Simulation summary

With PBEsol+D3, we obtain for a sheet of Sb2Te3 (Pnma) (1 layer) a conduction band minimum below the vacuum level of 3.9 eV.

Calculations on a (010)-oriented surface of gallium aluminum antimonide Ga$_{3}$AlSb$_{4}$ (Cm) (film thickness 10.8 Å) with PBE+D4 yield a conduction band minimum below the vacuum level of 4.0 eV.